ZnPbSSe (P4/mmm) by r2SCAN+D3(BJ) -> electronic density of states near the Fermi level (within about 0.2 eV) 0.187 states/eV per atom, mean carrier speed at the Fermi energy 7.290 10⁵ m/s
ordered Ge$_{0.75}$Si$_{0.25}$ (P$\bar{4}$m2), +1.5% uniaxial strain along [100], other dimensions held by GFN1-xTB (tight binding) (remark: without LO-TO splitting) -> ω$_{max}$(Γ) 313 cm^-1
TaNbAl4 (P2) by SCAN -> electronic density of states near the Fermi level (within about 0.4 eV) 0.694 states/eV per atom
ordered Ta$_{0.75}$Nb$_{0.25}$C (Pm$\bar{3}$m), +1.6% biaxial strain in the (001) plane by r²SCAN -> DOS at the Fermi level 0.332 states/eV per atom
ordered Mg$_{0.5}$Cd$_{0.25}$Zn$_{0.25}$O (P3m1), +6.75% shear strain between [1-100] and [0001] by GGA-PBE -> theoretical min. direct gap 1.014 eV
NbRuSr$_2$O$_6$ (I4/m), -1.5% biaxial strain in the (001) plane by optB88-vdW -> electronic density of states near the Fermi level (within about 0.2 eV) 0.353 states/eV per atom, electron spin polarization in an energy window around E$_F$ -75.71 %, maximum spin magnetic moment on a single atom 0.686 μ_B
Si$_3$CGe$_2$ (P3m1), at 4 GPa by TPSS -> electronic density of states near the Fermi level (within about 0.2 eV) 0.152 states/eV per atom
Fe$_2$Li$_2$F$_7$ (Imm2) by PBE+U -> mean atomic volume 13 Å^3/atom
Nb$_3$Mn$_3$YGe$_6$ (P6mm) by r²SCAN -> electronic density of states near the Fermi level (within about 0.4 eV) 0.488 states/eV per atom, electron spin polarization in an energy window around E$_F$ 2.11 %, maximum spin magnetic moment on a single atom 2.592 μ_B
ordered Cd$_{0.5}$Zn$_{0.5}$Te (P3m1) by PBEsol+D3 -> hole effective mass m$_h$* harmonically averaged over directions 0.213 m₀
Lu6ZnInC2 (P4/mmm) by MACE-MPA-0 (machine-learned potential) -> ΔE$_f$ -0.5 eV per atom
ordered In$_{0.25}$Ga$_{0.75}$Se (P3m1), -0.5% biaxial strain in the (0001) plane by PBE+D3(BJ) -> lowest zone-center optical phonon frequency (negative if imaginary) 19.98 cm^-1